When Hf2Zr3O10 in R-3m is calculated with SevenNet-l3i5+D3(BJ) (machine-learned potential), the shear modulus (Hill average) is 97.39 GPa, the Young's modulus (Hill average) is 257.7 GPa, the elastic constant C11 is 364.3 GPa, the elastic constant C12 is 164.1 GPa, the elastic constant C13 is 199.1 GPa and the elastic constant C33 is 331.5 GPa.